DFT results

r2SCAN+D3(BJ)-ATM run on Ga2Ag3Sc2 in Cmmm, no. 65, (110) facet, 12.0 Å film (remark: doubtful: the differences between the cells may be largely numerical noise or rounding) finished: work function φ = 3.87 eV
PBEsol run on AlNbZrC in P6_3mc, no. 186, niobium-site molybdenum, 1 in 8 finished: density of states within about 0.4 eV of the Fermi energy = 0.372 states/eV per atom
PBEsol run on WAlO4 in Cmmm finished: density of states within about 0.4 eV of the Fermi energy = 0.203 states/eV per atom
PBEsol run on Sr14CaMg in P4/mmm, neutral Mg-on-Sr antisite (site 3 of 5), 32-atom cell, from the pure elements finished: energy of formation = 0.12 eV
HSE12s run on BaMnP2Se8 in P-3, (10-10) surface, 10.5 Å film finished: calculated VBM–CBM gap = 0.44 eV
vdW-DF3-opt2 run on Ti3GaC in Pm-3m, neutral Ga interstitial, 40-atom cell finished: density of states within about 0.4 eV of the Fermi energy = 0.757 states/eV per atom
PBEsol run on AlGa2NiRu2Ti2Hf in Amm2, no. 38 finished: mean atomic volume = 14.9 Å³/atom
PBEsol run on TiZrHfN2 in Cm, no. 8 finished: optical reflectivity at a wavelength of 589 nm = 50.13 %, RI at 589 nm = 2.821, RI at 193 nm = 2.037, extinction coefficient at 193 nm = 1.734
optB88-vdW run on V8Pt in I4/mmm finished: density of states within about 0.2 eV of the Fermi energy = 1.006 states/eV per atom
DSH run on HfSnS4 in C2/m finished: calculated widest band gap in the vicinity of the Fermi level = 1.304 eV, calculated ε(lowest unoccupied) − ε(highest occupied) = 1.304 eV
OFR2 run on HfTe in P4/nmm, no. 129, hafnium-site bismuth, 1 in 16 (remark: doubtful: it includes the strain energy of another functional's geometry) finished: energy of substitution = 1.92 eV
PBEsol run on InGa4P5 in R3m finished: calculated VBM–CBM gap = 1.10 eV